Calculated properties

[DFT-PBEsol] Ru impurity at the fcc-Cu Σ13(320)[001] STGB, A = 0.69 nm² per solute (remark: the same calculation in r2SCAN missed its lab check): ΔE_seg for the most stable segregation site, bulk Cu substitutional reference (negative = attractive) = -0.16 eV